Simulation summary

hexagonal Fe3Th7 in P6_3mc, no. 186
functional: DFT-r2SCAN
sizes of spin moments (with spin-orbit coupling, Fe): 0.96 μB

MgCdNp2O8 in Cmmm
functional: DFT-r2SCAN
sizes of spin moments (with spin-orbit coupling, Np): 0.86 μB

monoclinic Br6RaU in Cc, no. 9
functional: r²SCAN+rVV10
sizes of spin moments (with spin-orbit coupling, U): 1.82 μB
net spin moment (with spin-orbit coupling): 1.90 μB per formula unit

LiTlNpF6 in P-31c
functional: DFT-r2SCAN
sizes of spin moments (with spin-orbit coupling, Np): 2.44 μB